DFT results

[r2SCAN] Zn2Ru2LaC (No. 123): a-axis length = 4.109 Å, unit cell dimension c = 5.615 Å, ρ_calc = 8.473 g/cm³, nearest-neighbor distance averaged over all atoms = 2.335 Å
[HSE06] CoCaS2O8 (No. 12): a-axis length = 8.106 Å, unit-cell edge length b = 5.239 Å, unit cell dimension c = 7.126 Å, ρ_calc = 3.198 g/cm³, nearest-neighbor distance averaged over all atoms = 1.588 Å, β (conventional cell) = 92.40 degrees